First-principles data

According to r2SCAN+rVV10, one H₂O molecule on free-standing nanoporous graphene (a C10 unit of two fused rings removed, 8 edge atoms each passivated by one H) (remark: r2SCAN+rVV10 missed its lab check on the few such cases measured) has an adsorption energy (in its physisorption well, negative if bound) of -0.370 eV and a barrier to pass through the sheet from its physisorption well of 0.277 eV.
According to PBEsol ΔSCF on r2SCAN geometries, interstitial N in corundum (alumina) (charge +3, atom: O with 1 N at 1.43 Å and 2 Al at 1.94 to 1.97 Å, 1.4 Å from the defect) (remark: such values missed their lab check; metastable, as the same atoms form a lower defect) has a core-level O 1s binding-energy shift (relative to the perfect crystal) of 3.84 eV.
According to r²SCAN, the Si-terminated fluorite CoSi2(111) / B20 CoSi(001) junction (listed from the bottom up, matched at 5:3 surface cells, strained by up to 2.5%, each crystal's close-packed rows turned from the last one's by 7°) (remark: an idealized interface) has an interlayer spacing (between the lower CoSi2 and the upper CoSi) of 2.09 Å, a shortest Si-Si distance (between the lower CoSi2 and the upper CoSi) of 2.42 Å, a shortest Si-Co distance (between the lower CoSi2 and the upper CoSi) of 2.15 Å, a shortest Co-Si distance (between the lower CoSi2 and the upper CoSi) of 2.35 Å and a shortest Co-Co distance (between the lower CoSi2 and the upper CoSi) of 2.56 Å.
According to RPBE-D3//r2SCAN+rVV10, N₂O adsorbed on 4H-SiC(0001) with monolayer H termination of the top Si atoms (non-dissociative adsorption, θ = 1.02 nm⁻²) (remark: not checked against measurements; at best metastable, as a reacted form is lower in r2SCAN+rVV10) has an adsorption energy (negative if bound) of -0.14 eV.
According to LAK on r2SCAN geometries, InP (F-43m) with Se on 3.12% of the P sites (6.1×10²⁰ cm⁻³) (periodic array of neutral dopants, at the undoped r2SCAN+rVV10 lattice, no spin-orbit coupling) (remark: not checked against measurements) has a number of free electrons per dopant of 1.
According to harmonic transition-state theory on RPBE//rev-vdW-DF2, CCHC(C)CHO* → CCHC(C)CO* + H* on Ru(101̄1) has a log10 of the forward rate constant in s⁻¹ (200 °C) of 5.1, a log10 of the forward rate constant in s⁻¹ (300 °C) of 6.5, a log10 of the forward rate constant in s⁻¹ (400 °C) of 7.6 and a log10 of the backward rate constant in s⁻¹ (300 °C, per site at unit coverages) of 5.3.
At the r2SCAN ΔSCF on r2SCAN+rVV10 geometries level, a Cl atom (bonded to Mo) of intact adsorbed MoO2Cl2 on bare Rh(111) (coverage 1.01 per nm²) (remark: not checked against measurements; at best metastable, as a reacted form is lower) shows an initial-state part of the Cl 2p3/2 shift (relative to Cl bonded to Mo in gaseous MoO2Cl2, after adding the adsorbate-free surface's work function) of -1.42 eV.
At the HSE06 level, diffusion of the S_O-V_O complex in monoclinic zirconia in #14 (path: the lowest for long-range travel within one plane, charge +2) (remark: a rival form or path lies close; not checked against measurements) shows a migration volume (positive if pressure raises the barrier) of 4.7 Å³, a slope of the migration barrier with tensile biaxial strain in the (001) plane of -3 meV/% and a slope of the migration barrier with tensile strain under uniaxial stress along [100] of 28 meV/%.